DFT results

(100)-oriented Si0.5Ge0.5 with every surface dimer passivated as Si–OH and Ge–H, on alternate sides of the dimer row, etch step (*Ge)(*GeH)(*Si)Si(OH) + H2O(g) + H2O(g) → (*Ge)(*Si)Si(OH)2 + *GeH2 + H2O(g) (H2O breaking the Si-Ge dimer bond, with a second H2O as the proton's relay), target Si bound before the step to O at 1.66 Å, another Si at 2.36 Å and two Ge neighbours at 2.40 and 2.46 Å, 2.46 Å bond severed, in-plane cell area 1.22 nm²
functional: r2SCAN+rVV10
remark: one random arrangement of the alloy
ZPE correction to the activation energy from the adsorbed state: -0.05 eV
zero-point energy correction to the TS energy with respect to the isolated reactants: 0.13 eV
ΔZPE for co-adsorption of both molecules prior to reaction: 0.18 eV
ZPE contribution to the overall reaction energy (reactants and products both separated): 0.00 eV

α-cristobalite SiO2(101) with a surface NH2 density of 4.9 nm⁻², reaction NH2* + aniline → NHPh* + NH3 (surface group's replacement), cell area 1.63 nm²
functional: r2SCAN+rVV10
remark: the surface is metastable, as it has a lower form
zero-point energy correction to the activation barrier from the adsorbed state: -0.08 eV
ZPE correction to the TS energy (relative to separated reactants): -0.05 eV
ZPE correction to E_ads (before reaction): 0.03 eV
zero-point contribution to the reaction energy, with reactants and products each at infinite separation: -0.07 eV

Si(111) with one H bonded to every outermost Si atom, etch step (*Si)2SiF2 + HF(g) + HF(g) → (*Si)SiF3 + *SiH + HF(g) (HF breaking the Si-Si back bond, with a second HF as the proton's relay; once the site has reacted with 1 HF), 1.15 nm² supercell
functional: r2SCAN+rVV10
zero-point correction to the activation barrier from the adsorbed state: -0.15 eV
ZPE correction to the transition-state energy (vs. separated reactants): 0.00 eV
ΔZPE for co-adsorbing both reactant molecules prior to reaction: 0.15 eV
zero-point contribution to the reaction energy with reactants and products both at infinite separation: 0.04 eV

AlN(10-10), with one NH2 on each top Al and one H on each top N, reaction N-H* + SiH2Cl2 → N-SiH2Cl* + HCl (first ligand exchange), 0.93 nm² cell
functional: r2SCAN+rVV10
remark: the saddle may be that of another motion
zero-point energy correction to the activation energy from the adsorbed state: -0.07 eV
ZPE correction to the transition state energy, referenced to the separated reactants: 0.04 eV

otherwise hydrogen-covered germanium (110) surface, reaction SiH3CH3(g) → SiH3* + CH3* (dissociative adsorption) at two bonded surface atoms (bare Ge and bare Ge), 1.36 nm² supercell
functional: r2SCAN+rVV10
zero-point energy correction to the activation energy from the adsorbed state: 0.01 eV
ZPE correction to the transition state energy, referenced to the separated reactants: 0.03 eV
ΔZPE_ads before reaction: 0.02 eV
change in the product's energy relative to the separated reactants on including ZPE: 0.03 eV